First-principles data

At the RPBE level, Ir self-diffusion along the Σ7 (321)[-111] symmetric tilt grain boundary in fcc Ir (remark: the same calculation in r2SCAN missed its lab check) shows a formation energy of the Ir vacancy of 1.33 eV and a formation energy of the Ir self-interstitial of 2.20 eV.